Computed values

chalcopyrite silver indium telluride (110), AgInTe$_2$ termination above AgInTe$_2$, from the bulk band edges by r2SCAN+rVV10 → electron affinity 4.61 eV
MoSeS (P-3m1), (0001) surface, ending in Se over Mo, from the bulk band edges by r2SCAN+rVV10 → electron affinity 4.01 eV
monoclinic ZrBaSiO$_5$ (130) (C2/c, #15), 2 O termination above O, from the bulk band edges by r2SCAN → electron affinity 1.89 eV
orthorhombic Ir$_2$NbScSb$_2$ (001) (Pmn2$_1$, #31), a half-occupied layer of Ir termination above Ir and NbSb, from the bulk band edges by HSE06 → electron affinity 3.21 eV
orthorhombic NH$_4$CoPO$_4$·H$_2$O (110) (Pmn2$_1$, #31), H termination above a half-occupied layer of H, O and O, from the bulk band edges by r2SCAN+U+rVV10 → electron affinity 1.89 eV
Ag2AlBSe4 (I-4), (110) surface, ending in Se over AgAl, from the bulk band edges by r2SCAN → electron affinity 3.91 eV
monoclinic potassium molybdate(VI) (K$_2$MoO$_4$) (C2/m, #12), (100) facet, K termination above O, 2 O, K and MoO, from the bulk band edges by HSE06 → electron affinity -0.06 eV
cubic silicon nitride (100), a half-occupied layer of Si termination above Si$_2$N$_4$, from the bulk band edges by r2SCAN → electron affinity 3.06 eV; vs lab value: Si3N4 (amorphous): electron affinity = 2 eV